* amorphous SiO2 with 4.1 OH groups/nm², intact adsorbed dicobalt hexacarbonyl tert-butylacetylene, coverage 0.69 per nm²: r2SCAN on r2SCAN+rVV10 geometries (remark: one small patch, and a learned potential made the glass; the surface is metastable, as it has a lower form) adsorbate-induced vacuum level shift relative to the adsorbate-free surface 0.21 eV